Within hybrid DFT (HSE06), the silicon 2p3/2 core state in α-ThSi2-type LaSi<sub>2</sub> is found to have a binding energy with respect to E<sub>F</sub> of 99.33 eV.
N-type carriers in Bi2 O1 Sr4 (I4/mmm, No. 139) was studied in r²SCAN + spin-orbit coupling (remark: The undoped crystal's own electrons and holes change the coefficient by 10 μV/K or more up to 10¹⁸ per cm³ at 900 K, and the second set's often at heavier doping and lower temperature too. Those values hang on the gap, and on giving electrons and holes the same relaxation time. r2SCAN usually makes a gap too narrow. HSE06 gives these bands a gap of 0.86 eV), where its largest ratio of power factor to scattering time at room temperature equals 3.3 ×10¹⁰ W/(m K² s), its largest ratio of power factor to scattering time at 600 K equals 13 ×10¹⁰ W/(m K² s) and its largest ratio of power factor to scattering time at 900 K equals 26 ×10¹⁰ W/(m K² s).
Bi1 Ir1 Te1 (P2<sub>1</sub>3, No. 198) (evaluated at temperature T = 600 K) was studied in DFT (r2SCAN), where its median phonon mean free path for heat conduction equals 56 nm, its median group velocity v<sub>g</sub> of the heat carriers equals 2.1 km s⁻¹ and its median heat-carrier lifetime equals 21 ps.
Mg1 Sr2 Zn7 (P-4m2, No. 115) was studied in DFT (r2SCAN), where its T<sub>c</sub> assuming an effective Coulomb repulsion μ* of 0.10 equals 2.1 K and its T<sub>c</sub> assuming an effective Coulomb repulsion μ* of 0.16 equals 0.86 K.
Within HSE06 + spin-orbit coupling, n-type carriers in Ag2 Ge1 Hg1 S1 Se3 (Cm, No. 8) is found to have a largest ratio of power factor to scattering time at room temperature of 1.4 ×10¹⁰ W/(m K² s), a largest ratio of power factor to scattering time at 600 K of 3.8 ×10¹⁰ W/(m K² s) and a largest ratio of power factor to scattering time at 900 K of 8.4 ×10¹⁰ W/(m K² s).
Within DFT (r2SCAN), alpha-Al<sub>4</sub>SiC<sub>4</sub> is found to have a frequency of the strongest IR mode of 476 cm⁻¹, a maximum IR mode intensity of 3408 km/mol, a total infrared absorption intensity of 13571 km/mol and a highest longitudinal-optic (LO) polar mode frequency of 913 cm⁻¹.
Gd1 O4 Sr2 (Pbam, No. 55) (evaluated at temperature T = 600 K) was studied in DFT (r2SCAN), where its 3rd-order/2nd-order force ratio in percent for thermal displacements with classical statistics equals 29, its percentage contribution of four-phonon processes to the scattering of heat-carrying phonons equals 12 and its coherences' conductivity κ<sub>C</sub> as a percentage of total lattice thermal conductivity equals 13.
Cu1 Ho3 S7 Si1 (P6<sub>3</sub>, No. 173) was studied in DFT (r2SCAN), where its Ho phonon band center equals 99 cm⁻¹, its Cu phonon band center equals 150 cm⁻¹, its Si phonon band center equals 399 cm⁻¹ and its S phonon band center equals 259 cm⁻¹.
F11 Pr1 Zr2 (Ibam, No. 72) was studied in DFT (r2SCAN), where its mean onsite force constant of the praseodymium atoms equals 243 N/m, its mean onsite force constant of the zirconium atoms equals 469 N/m and its mean onsite force constant of the fluorine atoms equals 120 N/m.
Ca1 Ir2 O9 Sr3 (P2<sub>1</sub>/c, No. 14) was studied in DFT (r2SCAN), where its mean onsite force constant of the strontium atoms equals 91 N/m, its mean onsite force constant of the calcium atoms equals 191 N/m, its mean onsite force constant of the iridium atoms equals 643 N/m and its mean onsite force constant of the oxygen atoms equals 179 N/m.
Within DFT (r2SCAN), β-GaO(OH) is found to have a mean onsite force constant of the gallium atoms of 281 N/m, a mean onsite force constant of the oxygen atoms of 305 N/m and a mean onsite force constant of the hydrogen atoms of 203 N/m.
Within r²SCAN+U, B4 Ba1 O12 Ti3 (C2, No. 5) is found to have an rms vibrational amplitude of Ba in the a direction at 298 K of 0.087 Å, a b-axis RMS displacement of Ba at 298 K of 0.081 Å, a u<sub>rms</sub> of Ba along c at 298 K of 0.087 Å, an rms vibrational amplitude of Ti in the a direction at 298 K of 0.068 Å, a b-axis RMS displacement of Ti at 298 K of 0.065 Å and a u<sub>rms</sub> of Ti along c at 298 K of 0.068 Å.
Within DFT (r2SCAN), Ba3Al2F12 (Pnnm) (remark: without LO-TO splitting) is found to have a highest Γ-point phonon frequency of 686 cm⁻¹.
Tm2O2(CN2) (P-3m1) (at 600 K) was studied in DFT (r2SCAN), where its median phonon mean free path for heat conduction equals 12 nm, its median group velocity v<sub>g</sub> of the heat carriers equals 2.6 km s⁻¹ and its median heat-carrier lifetime equals 4.2 ps.
Within DFT (r2SCAN), Zn3TeS2 (Cc) (remark: signs depend on the cell's orientation) is found to have an e31 coefficient of 0.02 C m⁻², an e32 coefficient of 0.02 C m⁻², an e33 coefficient of 0.01 C m⁻² and an e35 coefficient of 0.00 C m⁻².
Within r²SCAN+rVV10, As1 Ba1 F1 (Cmcm, No. 63) is found to have an As–As nearest-neighbor distance of 2.48 Å and a closest Ba–F contact distance of 2.64 Å.